Calculated properties

Compound; Space group; Theory; avg. NN distance at the Ru site (10 neighbors) [angstrom]
CoRu2PdGe4; Pm; PBEsol; 2.683